Q: What does r²SCAN+rVV10 give for SbBSeS3 (P21/c)?
A: The energy of formation is -0.28 eV per atom.